First-principles data

Sb3Te2 [C2/m] / DFT (r2SCAN) / cell volume per atom: 32.3 Å^3/atom
ordered Ga2.5Al1.5N3As [P3m1] / SCAN+rVV10 / N(E) within ~0.4 eV of EF: 0.095 states/eV per atom
intermetallic Ba5Zn4Ga (110) surface [P4/mmm], 11.3 Å slab / DFT (PBEsol) / surface energy γ: 0.49 J/m^2
BaMg2AgGa [I4mm], neutral Ag-on-Ga antisite, 25-atom cell, from the pure elements / DFT (PBEsol) / defect formation enthalpy ΔHf: 0.25 eV
cadmium tin telluride (CdSnTe2) [P4/mmm] / MACE-MPA-0 (machine-learned potential) / B0: 39 GPa
Li2EuGeS4 [I-42m] / optPBE-vdW / largest on-site spin moment: 6.611 Bohr magnetons
Ta3NbV6Si6 [Amm2] / DFT (PBEsol) / N(E) within ~0.4 eV of EF: 0.673 states/eV per atom
fcc Fe [Fm-3m], substitutional Cd impurity (Cd_Fe), site fraction 1/27 / AM05 / N(E) within ~0.4 eV of EF: 1.220 states/eV per atom / spin polarisation in the vicinity of the Fermi level: -57.54 % / total spin magnetic moment of the cell: 67.82 Bohr magnetons / largest on-site spin moment: 2.632 Bohr magnetons
WMo2S5Te [P3m1], neutral W on the Mo site (W_Mo) (next to 3 S and 3 Te), 36 atoms per supercell / r²SCAN+rVV10 / average outward displacement of the defect's nearest neighbors: 0.000 Å / maximum host-atom displacement Δr_max: 0.012 Å
Ca4CdCu3O8 [I4/mmm] / DFT (PBEsol) / cell volume per atom: 12.1 Å^3/atom
intermetallic Mg6ZnIn2 [P-62m], neutral vacancy on the In sublattice (V_In), 27-atom supercell, elemental reference states / r²SCAN+D3(BJ) (remark: doubtful) / defect formation enthalpy ΔHf: 1.30 eV
ordered In0.6Ga0.4P0.6Sb0.4 [Cm], Hg incorporated on the Ga sublattice (Hg_Ga) (next to 2 P and 2 Sb), site fraction 1/6 / hybrid DFT (HSE06) / theoretical largest gap near EF: 0.229 eV / theoretical occupied-unoccupied gap: 0.000 eV